DFT results

| Crystal | System | Functional | Remark | Result |
|---|---|---|---|---|
| acetone adsorbed on bare RuAl(110) | coverage 1.00 per nm², intact | rev-vdW-DF2 | the same calculation in r2SCAN+rVV10 missed its lab check | E_ads (negative for stable adsorption) -1.36 eV |
| Rh(hfac)(CO)2 adsorbed on Rh(211) | hfac: hexafluoroacetylacetonate | rev-vdW-DF2 | this method missed its lab check | adsorption energy (negative values indicate binding) -3.89 eV; reaction energy of formation from solid rhodium and the gases CH4, H2O, HF and H2 10.20 eV |
| trifluoroacetylacetone (enol) adsorbed on bare Co(0001) | not dissociated, surface concentration 1.19E14 cm-2 | r²SCAN+rVV10 | this method missed its lab check | E_ads (negative for stable adsorption) -1.65 eV |
| aminated m-HfO2(001) (3.8 bridging NH2, 3.8 bridging OH per nm²) with adsorbed PH3 | not dissociated, surface concentration 0.95E14 cm-2 | r²SCAN+rVV10 | not checked against measurements; the surface is metastable, as it has a lower form | E_ads (negative for stable adsorption) -0.51 eV |
| SiCl4 on a Si(100)-(2×1) slab whose dimer atoms each carry one Cl | not dissociated, surface concentration 0.85E14 cm-2 | RPA+rSE@PBEsol//r²SCAN+rVV10 | not checked against measurements | E_ads (negative for stable adsorption) -0.28 eV |
| SiH4/Ir(111) with 1.9 acac nm⁻² preadsorbed | 1.61 nm² cell, acac: acetylacetonate | optB88-vdW//rev-vdW-DF2 | the same calculation in rev-vdW-DF2 missed its lab check on clean surfaces; an adsorbed state may be short-lived; it may split as it lands | adsorption energy (negative values indicate binding) -0.28 eV |
| CF3COOH adsorbed on amorphous SiO2 with 2.1 OSiMe3 and 2.1 OH per nm² | not dissociated, surface concentration 0.69E14 cm-2 | HSE06-D3//r²SCAN+rVV10 | not checked against measurements; one small patch, and a learned potential made the glass; the surface is metastable, as it has a lower form; at best metastable, as a reacted form is lower in r2SCAN+rVV10 | E_ads (negative for stable adsorption) -0.73 eV |
| CH3NC(CH3)NCH2* on Ru(10-15) | - | r²SCAN+rVV10//rev-vdW-DF2 | the same calculation in rev-vdW-DF2 missed its lab check | adsorption energy (negative values indicate binding) -4.12 eV; formation energy relative to CH4(g), NH3(g) and H2(g) 2.80 eV |